Compound  Symmetry  Case  Method  Remark  Distance between the Ru-Ru neighbours that the load stretches most (at 0% biaxial strain) [Å]  Distance between the Ru-Ru neighbours that the load stretches most (at 0.8% biaxial strain) [Å]  Distance between the Ru-Ru neighbours that the load stretches most (at 2% biaxial strain) [Å]  Distance between the Ru-Ru neighbours that the load stretches most (at 4% biaxial strain) [Å]
Ru  Fm-3m  in biaxial tension in (100), equal strains in the plane, free along its normal  r²SCAN  run without spin, though a magnetic state lies lower at the highest stress  2.676  2.698  2.730  2.783